Calculations on trigonal Al3NPSb (space group P3m1, trigonal) (in the Ga3NPSb lattice) with PBEsol yield a mean distance to the nearest neighbour of 2.205 Å and a mean distance from the Al site to its first shell of neighbours of 2.318 Å.

Calculations on tetragonal B2NP (space group P-4m2, tetragonal) (under biaxial strain of +2% in the (001) plane, other dimensions fixed) with r2SCAN yield a mean distance to the nearest neighbour of 1.764 Å, a shortest distance from N to its first shell of neighbours of 1.717 Å and a longest distance from N to its first shell of neighbours of 1.717 Å.

Calculations on tetragonal BaMg2Cu2 (space group I4/mmm, tetragonal) (uniaxial ε_[001] = +1.5%, ε⊥ = 0) with r2SCAN yield a mean distance to the nearest neighbour of 2.870 Å, a shortest distance from Ba to its first shell of neighbours of 3.385 Å and a longest distance from Ba to its first shell of neighbours of 3.794 Å.

With r2SCAN+D3(BJ), we obtain for tetragonal Ti2GeAsTe2 (space group P-4m2, tetragonal) (in the Ti2SiAsTe2 lattice) a mean distance to the nearest neighbour of 2.685 Å and a mean distance from the Ge site to its 8 nearest neighbours of 2.601 Å.

Calculations on orthorhombic CsAg2Bi (space group Pmmn, orthorhombic) (in the CsNa2Bi lattice) with r2SCAN yield a mean distance to the nearest neighbour of 3.073 Å and a mean distance from the Ag site to its 6 nearest neighbours of 3.032 Å.

Calculations on 1T-VS2 (+1.12% shear, axes [11-20] and [0001]) with r2SCAN+D3(BJ) yield a mean distance to the nearest neighbour of 2.351 Å, a shortest distance from S to its first shell of neighbours of 2.351 Å and a longest distance from S to its first shell of neighbours of 2.353 Å.

Calculations on trigonal InGeSbS (space group P3m1, trigonal) (in the InGeAsS lattice) with r2SCAN+D3(BJ) yield a mean distance to the nearest neighbour of 2.536 Å and a mean distance from the Sb site to its 3 nearest neighbours of 2.571 Å.

With r2SCAN, we obtain for MgAl2O4 spinel (space group Fd-3m) (-2.4% biaxial strain in the (111) plane, other dimensions held) a mean distance to the nearest neighbour of 1.888 Å, a shortest distance from Mg to its first shell of neighbours of 1.897 Å and a longest distance from Mg to its first shell of neighbours of 1.912 Å.

With r2SCAN, we obtain for monoclinic NaO2Cl (space group C2/c, monoclinic) (uniaxial ε_[001] = +1%, ε⊥ = 0) a mean distance to the nearest neighbour of 1.782 Å, a shortest distance from Na to its first shell of neighbours of 2.403 Å and a longest distance from Na to its first shell of neighbours of 2.502 Å.

With r2SCAN, we obtain for HfFe4Pd (space group F-43m) (+6.75% shear strain between [110] and [001]) a mean distance to the nearest neighbour of 2.525 Å, a shortest distance from Hf to its first shell of neighbours of 2.788 Å and a longest distance from Hf to its first shell of neighbours of 3.084 Å.

With r2SCAN, we obtain for tetragonal Ag2Au (space group I4/mmm, tetragonal) (under biaxial strain of +3% in the (001) plane, other dimensions fixed) a mean distance to the nearest neighbour of 2.949 Å, a shortest distance from Au to its first shell of neighbours of 2.949 Å and a longest distance from Au to its first shell of neighbours of 2.987 Å.

With r2SCAN, we obtain for tetragonal ordered AlP0.75Sb0.25 (space group I-42m, tetragonal) (in the Ga4P3Sb lattice) a mean distance to the nearest neighbour of 2.398 Å and a mean distance from the Al site to its 4 nearest neighbours of 2.435 Å.

With HSE06, we obtain for monoclinic ordered Al0.5In1.5SSe2 (space group Cm, monoclinic) (in the AlGa3S2Se4 lattice) (remark: doubtful: two programs disagree under PBEsol) a mean distance to the nearest neighbour of 2.369 Å.

Calculations on tetragonal Mo5W (space group P4/mmm, tetragonal) (in the Ta5W lattice) with r2SCAN yield a mean distance to the nearest neighbour of 2.838 Å and a mean distance from the Mo site to its first shell of neighbours of 2.942 Å.

With r2SCAN, we obtain for Hg4Zn2S3Se3 (space group P3m1) (-2.25% biaxial strain in the (0001) plane, other dimensions held) a mean distance to the nearest neighbour of 2.463 Å, a shortest distance from S to its first shell of neighbours of 2.295 Å and a longest distance from S to its first shell of neighbours of 2.533 Å.

With PBEsol, we obtain for orthorhombic LuHfZr2 (space group Cmmm, orthorhombic) (in the ScHfZr2 lattice) a mean distance to the nearest neighbour of 3.139 Å and a mean distance from the Lu site to its 12 nearest neighbours of 3.151 Å.

Calculations on rhombohedral BeZn3Te4 (space group R3m, rhombohedral) (+6.75% shear, axes [1-100] and [0001]) with r2SCAN yield a mean distance to the nearest neighbour of 2.556 Å, a shortest distance from Te to its first shell of neighbours of 2.446 Å and a longest distance from Te to its first shell of neighbours of 2.647 Å.

With r2SCAN, we obtain for trigonal Nb2SbAu9 (space group P-3m1, trigonal) (remark: doubtful: two programs disagree under PBEsol) a mean distance to the nearest neighbour of 2.793 Å and a lattice constant c of 6.750 Å.

With HSE06, we obtain for rhombohedral Al2CO (space group R-3m, rhombohedral) (under biaxial strain of +3% in the (11-20) plane, other dimensions fixed) a mean distance to the nearest neighbour of 1.989 Å, a shortest distance from C to its first shell of neighbours of 1.954 Å and a longest distance from C to its first shell of neighbours of 2.294 Å.

Calculations on orthorhombic MoAgNi2 (space group Pmm2, orthorhombic) (in the MoRuNi2 lattice) with r2SCAN yield a mean distance to the nearest neighbour of 2.538 Å and a mean distance from the Ag site to its 12 nearest neighbours of 2.613 Å.

With r2SCAN, we obtain for Sr2Sc2O5 (space group C2/m) (on the lattice of Ba2Sc2O5) a mean distance to the nearest neighbour of 2.138 Å and a mean distance from the Sr site to its 7 nearest neighbours of 2.794 Å.

With HSE06, we obtain for tetragonal RbAgSe (space group P4/nmm, tetragonal) (in the RbNaSe lattice) a mean distance to the nearest neighbour of 3.087 Å and a mean distance from the Ag site to its 4 nearest neighbours of 2.858 Å.

Calculations on trigonal W2Ti4C5Si (space group P3m1, trigonal) (in the W2Mo4C5Si lattice) with r2SCAN yield a mean distance to the nearest neighbour of 2.190 Å and a mean distance from the Ti site to its first shell of neighbours of 2.192 Å.

With PBEsol, we obtain for monoclinic In2GeBi2 (space group C2/m, monoclinic) (in the In2SnBi2 lattice) a mean distance to the nearest neighbour of 3.068 Å and a mean distance from the Ge site to its 9 nearest neighbours of 3.284 Å.